Computed values

| Formula | System | Theory | Remark | Result |
|---|---|---|---|---|
| bare, unpassivated (10-10) AlN | surface Al atom (bonded to 3 N, and to N of the adsorbate; level with the adsorbate-free surface's top heavy atom; one of 2 alike) beside the adsorbed product of the step N2H4 → NHNH2* + H* (N2H4 dissociates at a bond to H), adsorbate coverage of 1.08 per nm² | r²SCAN on r²SCAN+rVV10 geometries | the product may have lower forms | atoms-in-molecules (AIM) charge on Al in the ground state 2.40 e; Bader charge of Al with the core hole (hole charge included) 2.67 e; spread of the Al 2p3/2 initial-state shifts across like atoms (highest minus lowest) 0.18 eV |
| bare a-Al2O3 | surface Al atom (bonded to 3 O, and to C of the adsorbate; 0.1 Å below the adsorbate-free surface's top heavy atom) beside reacted InMe3 (split into C2H6In (on O) and CH3 (on Al)), adsorbate coverage of 0.90 per nm² | r²SCAN on r²SCAN+rVV10 geometries | one small patch, and a learned potential made the glass; other products may be lower | atoms-in-molecules (AIM) charge on Al in the ground state 2.42 e; Bader charge of Al with the core hole (hole charge included) 2.76 e |